Simulation summary

## Mg2SiTe4 in I-4, #82
r²SCAN+rVV10 results
density: 4.33 g/cm³
energy above competing phases: 44 meV/atom
cohesive energy: 3.22 eV/atom

## CaN2Ta in R-3m, #166
r²SCAN+rVV10 results
density: 8.67 g/cm³
cohesive energy: 6.54 eV/atom
states at Fermi level: 0.301 per eV per atom

## ordered HfTe0.5S1.5 in P-3m1, #164
r²SCAN+rVV10 results
density: 6.43 g/cm³
energy above competing phases: 21 meV/atom
cohesive energy: 5.76 eV/atom

## Li4Mo7O32OsPr4 in P1, #1
r²SCANh results
density: 5.33 g/cm³
energy above competing phases: 39 meV/atom

## FeIrO4 in Cmmm, #65
DFT (r2SCAN) results
density: 8.24 g/cm³
energy above competing phases: 1 meV/atom
cohesive energy: 5.05 eV/atom
states at Fermi level: 0.15 per eV per atom

## nickel orthotellurate in R3, #146
r²SCAN+U results
density: 6.36 g/cm³
energy above competing phases: -39 meV/atom

## GePd3Sn2 in Pnma, #62
DFT (r2SCAN) results
density: 9.44 g/cm³
energy above competing phases: 28 meV/atom
cohesive energy: 4.21 eV/atom
states at Fermi level: 0.26 per eV per atom

## Ag2LaO5V in I4/mcm, #140
DFT (PBEsol) results
density: 6.29 g/cm³

## GaPtRh in Pnma, #62
DFT (r2SCAN) results
density: 14.26 g/cm³
energy above competing phases: -11 meV/atom
cohesive energy: 5.20 eV/atom
states at Fermi level: 0.70 per eV per atom

## B2Ga2Na2O7 in P-31c, #163
DFT (r2SCAN) results
density: 3.33 g/cm³
energy above competing phases: 30 meV/atom
cohesive energy: 5.37 eV/atom

## N29Ta18 in Amm2, #38
DFT (r2SCAN) results
density: 9.91 g/cm³
energy above competing phases: 52 meV/atom
cohesive energy: 7.23 eV/atom
states at Fermi level: 0.14 per eV per atom

## Al9Cu3Pd4 in P-3m1, #164
DFT (r2SCAN) results
density: 6.03 g/cm³
energy above competing phases: 18 meV/atom
cohesive energy: 4.35 eV/atom
states at Fermi level: 0.26 per eV per atom

## CuTi8Sn7F48 in P4/mmm
DFT (r2SCAN) results
density: 3.03 g/cm³
energy above competing phases: 53 meV/atom
cohesive energy: 4.79 eV/atom

## La3Au3Sb4 in I-43d
r²SCAN+rVV10 results
density: 9.45 g/cm³
cohesive energy: 4.58 eV/atom

## Cu2Ni3Sc in P63mc, #186
DFT (r2SCAN) results
density: 7.73 g/cm³
energy above competing phases: 33 meV/atom
cohesive energy: 4.53 eV/atom
states at Fermi level: 0.81 per eV per atom

## AuC8Hf10S3 in C2/m, #12
DFT (r2SCAN) results
density: 11.11 g/cm³
cohesive energy: 7.38 eV/atom
states at Fermi level: 0.116 per eV per atom